| crystal | case | method | remark | restoring force on HF at 13.3 fs [eV/Å] | restoring force on HF at 28.3 fs [eV/Å] | restoring force on HF at 46.3 fs [eV/Å] | restoring force on HF at 64.3 fs [eV/Å] | restoring force on HF at 85.3 fs [eV/Å] | restoring force on HF at 109.3 fs [eV/Å] |
|---|---|---|---|---|---|---|---|---|---|
| rearranged form of amorphous HfO2 with F, then modified (added HF: 5.0 per nm²) | recoil ejection of HF from the surface, COM kick to HF along the outward normal, E_recoil = 1.587 eV, 1 F-Hf bond to slab, group's F at depth 2.49 Å from topmost atom, A_cell = 1.19 nm², T = 0 K, one run | r²SCAN molecular dynamics | may be off, as the trajectory didn't conserve energy well; a learned potential made the glass | 0.68 | 0.47 | 0.41 | 0.27 | 0.25 | 0.19 |